At the MACE-MPA-0 (machine-learned potential) level, Sc₃Te₂S₂ (space group #12) shows a modulus of rigidity (Hill average) of 33.08 GPa, a VRH-averaged elastic modulus E of 81.34 GPa, an isotropic Poisson ratio (VRH) of 0.230, a longitudinal sound velocity vl (polycrystalline) of 4.585 km/s, a S-wave velocity of the polycrystalline material of 2.716 km/s and an elastic-constant Debye temperature TD of 310.4 K.
According to PET-OMat-S (machine-learned potential), Ca2VO4 (space group I4/mmm) has a modulus of rigidity (Hill average) of 66.36 GPa, a VRH-averaged elastic modulus E of 170.2 GPa, an elastic stiffness constant C11 of 200.1 GPa, an elastic stiffness constant C12 of 57.20 GPa, an elastic stiffness constant C13 of 108.9 GPa and an elastic stiffness constant C33 of 262.6 GPa.
At the DFT-PBEsol level, YGaO3 (space group Imma) shows a modulus of rigidity (Hill average) of 63.91 GPa, a VRH-averaged elastic modulus E of 171.6 GPa, an isotropic Poisson ratio (VRH) of 0.343, a longitudinal sound velocity vl (polycrystalline) of 6.548 km/s and a S-wave velocity of the polycrystalline material of 3.202 km/s.
According to PET-OMAD-S (machine-learned potential), Hf₅TaC₆ (space group #12) has a modulus of rigidity (Hill average) of 171.1 GPa, a VRH-averaged elastic modulus E of 415.8 GPa, an isotropic Poisson ratio (VRH) of 0.215, a longitudinal sound velocity vl (polycrystalline) of 5.966 km/s, a S-wave velocity of the polycrystalline material of 3.595 km/s and an elastic-constant Debye temperature TD of 517.4 K.
At the MACE-MPA-0 (machine-learned potential) level, MgCu₄P₂ (space group #136) shows a modulus of rigidity (Hill average) of 33.23 GPa, a VRH-averaged elastic modulus E of 90.08 GPa, an elastic stiffness constant C11 of 150.8 GPa, an elastic stiffness constant C12 of 81.08 GPa, an elastic stiffness constant C13 of 83.36 GPa and an elastic stiffness constant C33 of 138.7 GPa.
According to SevenNet-0 (machine-learned potential), Sc₃BiO₇ (space group #63) has a modulus of rigidity (Hill average) of 57.16 GPa, a VRH-averaged elastic modulus E of 152.5 GPa, an isotropic Poisson ratio (VRH) of 0.334, a longitudinal sound velocity vl (polycrystalline) of 6.441 km/s, a S-wave velocity of the polycrystalline material of 3.219 km/s and an elastic-constant Debye temperature TD of 463.6 K.
According to PET-MAD-S 1.6 (machine-learned potential), TaNb₂MoC₄ (space group #1) (P1-ordered) has a modulus of rigidity (Hill average) of 141.8 GPa, a VRH-averaged elastic modulus E of 360.3 GPa, a maximum phonon frequency at Γ (simulation cell) of 668.0 1/cm, an isotropic Poisson ratio (VRH) of 0.271, a longitudinal sound velocity vl (polycrystalline) of 6.859 km/s and a S-wave velocity of the polycrystalline material of 3.846 km/s.
According to MACE-MPA-0 (machine-learned potential), TaRh₅ (space group #65) has a modulus of rigidity (Hill average) of 133.8 GPa, a VRH-averaged elastic modulus E of 344.8 GPa, an isotropic Poisson ratio (VRH) of 0.289, a longitudinal sound velocity vl (polycrystalline) of 5.856 km/s, a S-wave velocity of the polycrystalline material of 3.191 km/s and an elastic-constant Debye temperature TD of 433.1 K.
At the r²SCAN+D3(BJ) level, W4S7Te (space group P3m1) shows a modulus of rigidity (Hill average) of 43.69 GPa, a VRH-averaged elastic modulus E of 105.5 GPa, an elastic stiffness constant C11 of 243.1 GPa, an elastic stiffness constant C12 of 52.92 GPa and an elastic stiffness constant C13 of 10.15 GPa.
According to MACE-MPA-0 (machine-learned potential), ScGe₃ (space group #63) has a modulus of rigidity (Hill average) of 53.01 GPa, a VRH-averaged elastic modulus E of 128.4 GPa, an isotropic Poisson ratio (VRH) of 0.211, a longitudinal sound velocity vl (polycrystalline) of 4.996 km/s, a S-wave velocity of the polycrystalline material of 3.022 km/s and an elastic-constant Debye temperature TD of 374.0 K.
At the DFT-HSE06 level, VCu (space group Pm-3m) (remark: doubtful: the cell is unstable against strain in DFT) shows a modulus of rigidity (Hill average) of 46.63 GPa, a VRH-averaged elastic modulus E of 128.5 GPa, an elastic stiffness constant C11 of 194.9 GPa, an elastic stiffness constant C12 of 164.7 GPa, an elastic stiffness constant C44 of 94.64 GPa and an isotropic Poisson ratio (VRH) of 0.378.
At the MACE-MPA-0 (machine-learned potential) level, Cs₄RuO₄ (space group #12) shows a modulus of rigidity (Hill average) of 9.49 GPa, a VRH-averaged elastic modulus E of 25.11 GPa, an isotropic Poisson ratio (VRH) of 0.323, a longitudinal sound velocity vl (polycrystalline) of 2.692 km/s, a S-wave velocity of the polycrystalline material of 1.377 km/s and an elastic-constant Debye temperature TD of 155.7 K.
According to DFT-r2SCAN, ZnGeO₃ (space group #155) has a modulus of rigidity (Hill average) of 79.07 GPa, a VRH-averaged elastic modulus E of 210.9 GPa, an elastic stiffness constant C11 of 340.0 GPa, an elastic stiffness constant C12 of 192.1 GPa and an elastic stiffness constant C13 of 119.1 GPa.
At the rev-vdW-DF2 level, Ga₆Se₅S (space group #156) shows a modulus of rigidity (Hill average) of 18.72 GPa, a VRH-averaged elastic modulus E of 46.53 GPa, an elastic stiffness constant C11 of 93.33 GPa, an elastic stiffness constant C12 of 23.77 GPa and an elastic stiffness constant C13 of 11.16 GPa.
At the SevenNet-0 (machine-learned potential) level, TlRuCrO₆ (space group #149) shows a modulus of rigidity (Hill average) of 13.78 GPa, a VRH-averaged elastic modulus E of 39.09 GPa, an elastic stiffness constant C11 of 153.0 GPa, an elastic stiffness constant C12 of 103.0 GPa, an elastic stiffness constant C13 of 53.23 GPa and an elastic stiffness constant C33 of 75.02 GPa.
At the MACE-MPA-0 (machine-learned potential) level, Ta₂RhPt (space group #65) shows a modulus of rigidity (Hill average) of 93.21 GPa, a VRH-averaged elastic modulus E of 249.0 GPa, an isotropic Poisson ratio (VRH) of 0.336, a longitudinal sound velocity vl (polycrystalline) of 4.716 km/s, a S-wave velocity of the polycrystalline material of 2.345 km/s and an elastic-constant Debye temperature TD of 309.9 K.
According to PET-MAD-S 1.6 (machine-learned potential), LaTiP₂ (space group #166) has a modulus of rigidity (Hill average) of 64.16 GPa, a VRH-averaged elastic modulus E of 155.6 GPa, an elastic stiffness constant C11 of 163.6 GPa, an elastic stiffness constant C12 of 41.83 GPa, an elastic stiffness constant C13 of 59.22 GPa and an elastic stiffness constant C33 of 166.5 GPa.
At the PET-OMat-S (machine-learned potential) level, TaWCo₃Ni₃ (space group #38) shows a modulus of rigidity (Hill average) of 111.1 GPa, a VRH-averaged elastic modulus E of 288.7 GPa, an isotropic Poisson ratio (VRH) of 0.299, a longitudinal sound velocity vl (polycrystalline) of 5.564 km/s, a S-wave velocity of the polycrystalline material of 2.977 km/s and an elastic-constant Debye temperature TD of 433.8 K.
According to SevenNet-0 (machine-learned potential), CuY₂PSe₂ (space group #119) (remark: doubtful: the cell is unstable against strain in DFT) has a modulus of rigidity (Hill average) of 9.83 GPa, a VRH-averaged elastic modulus E of 27.76 GPa, an elastic stiffness constant C11 of 77.74 GPa, an elastic stiffness constant C12 of 37.35 GPa, an elastic stiffness constant C13 of 47.28 GPa and an elastic stiffness constant C33 of 58.22 GPa.
At the PET-MAD-S 1.6 (machine-learned potential) level, ZrB (space group #62) (constrained to the TiB lattice) shows a modulus of rigidity (Hill average) of 194.1 GPa, a VRH-averaged elastic modulus E of 487.6 GPa, an isotropic Poisson ratio (VRH) of 0.256, a longitudinal sound velocity vl (polycrystalline) of 8.625 km/s, a S-wave velocity of the polycrystalline material of 4.937 km/s and an elastic-constant Debye temperature TD of 742.5 K.
According to PET-MAD-S 1.6 (machine-learned potential), Sr3Mg2Ag2P4 (space group P-3m1) has a modulus of rigidity (Hill average) of 40.57 GPa, a VRH-averaged elastic modulus E of 98.24 GPa, an elastic stiffness constant C11 of 124.3 GPa, an elastic stiffness constant C12 of 33.50 GPa, an elastic stiffness constant C13 of 28.71 GPa and an elastic stiffness constant C33 of 87.04 GPa.
At the MACE-MPA-0 (machine-learned potential) level, TaRuCoCu (space group Pmmm) shows a modulus of rigidity (Hill average) of 91.60 GPa, a VRH-averaged elastic modulus E of 244.6 GPa, an isotropic Poisson ratio (VRH) of 0.335, a longitudinal sound velocity vl (polycrystalline) of 5.426 km/s, a S-wave velocity of the polycrystalline material of 2.703 km/s and an elastic-constant Debye temperature TD of 380.2 K.
At the DFT-PBEsol level, CsAgBr2Cl (space group I4/mmm) shows a modulus of rigidity (Hill average) of 12.51 GPa, a VRH-averaged elastic modulus E of 33.22 GPa, an elastic stiffness constant C11 of 49.62 GPa, an elastic stiffness constant C12 of 36.81 GPa, an elastic stiffness constant C13 of 17.64 GPa and an elastic stiffness constant C33 of 49.45 GPa.
According to MACE-MPA-0 (machine-learned potential), ScCu2O4 (space group I41/a) has a modulus of rigidity (Hill average) of 62.15 GPa, a VRH-averaged elastic modulus E of 166.0 GPa, an elastic stiffness constant C11 of 256.1 GPa, an elastic stiffness constant C12 of 123.1 GPa, an elastic stiffness constant C13 of 108.0 GPa and an elastic stiffness constant C33 of 330.6 GPa.